First-principles data

DFT-PBEsol run on CuIrS2 [R-3m] finished: elastic constant C33 = 302.4 GPa, elastic constant C44 = 12.54 GPa, Poisson's ratio (Hill average) = 0.385, longitudinal speed of sound in a polycrystal = 4.816 km/s, transverse speed of sound in a polycrystal = 2.081 km/s, elastic Debye temperature = 266.4 K